Computed values

BaCoCu₂Se₄ (Ama2, no. 40)
functional: DFT-r2SCAN
electrons per atom (filled shells, Se 4p): 4.9
band centre from the Fermi level (filled shells, Se 4p): -2.87 eV

orthorhombic tin(II) tungstate
functional: DFT-r2SCAN
hole mass (along c): 2.4 m_e
hole mass (along a): 2.4 m_e
hole mass (along b): 4.2 m_e

Cu₄MgScZn₂ (P4/mmm, no. 123)
functional: DFT-r2SCAN
electrons per atom (filled shells, Sc 3d): 2.2
band centre from the Fermi level (filled shells, Sc 3d): -2.20 eV
electrons per atom (filled shells, Cu 3d): 9.8
band centre from the Fermi level (filled shells, Cu 3d): -3.29 eV
electrons per atom (filled shells, Zn 3d): 10
band centre from the Fermi level (filled shells, Zn 3d): -7.34 eV

ordered Hf₀.₂₅Zr₀.₇₅ (Imm2, no. 44)
functional: DFT-r2SCAN
unscreened plasma energy of free electrons: 3.95 eV
lowest plasmon: 8.09 eV
plasmonic quality −ε1/ε2 at 633 nm: 0.10
sunlight absorbed by an opaque piece: 38 %
daylight through a 10 nm film: 15 %
width of hyperbolic range: 0.00 eV